First-principles data

* rhenium nitride Re2N (P6_3/mmc), gap: HSE06, wavelength: 365, period: 100, width: 30, height: 220: Meep, on r²SCAN (remark: a lower bound) extinction ratio of the wire grid at 365 nm 66.7 dB
* chromium tantalum sulfide CrTa3S6 (P6_322): Meep, on r²SCAN+rVV10 extinction ratio of the wire grid at 365 nm 19.9 dB, transmission of the wire grid at 365 nm 70 %
* intermetallic Na2Sr6Ir (Fm-3m): Meep, on r²SCAN extinction ratio of the wire grid at 365 nm 8.5 dB, transmission of the wire grid at 365 nm 50 %
* Er5Pt2Tl4 (Pbam): Meep, on r²SCAN extinction ratio of the wire grid at 365 nm 25.1 dB, transmission of the wire grid at 365 nm 66 %
* bismuth vanadium oxide Bi3V16O32 (P1): Meep, on r²SCAN+U with the gap of HSE06 extinction ratio of the wire grid at 365 nm 6.3 dB, transmission of the wire grid at 365 nm 78 %
* intermetallic HfBi (Cmcm): Meep, on r²SCAN extinction ratio of the wire grid at 365 nm 38.0 dB, transmission of the wire grid at 365 nm 63 %
* scandium iridium antimonide ScIrSb (F-43m): Meep, on r²SCAN extinction ratio of the wire grid at 365 nm 33.1 dB, transmission of the wire grid at 365 nm 64 %
* ZnNiGe2O6 (C2/c): Meep, on r²SCAN+U with the gap of HSE06 extinction ratio of the wire grid at 365 nm 0.0 dB, transmission of the wire grid at 365 nm 96 %